Simulation summary

formula & symmetry & method & formation energy [eV per atom] \\
\hline
Pd$_{2}$HgMgO$_{4}$ & C2/m & LDA & -1.0 \\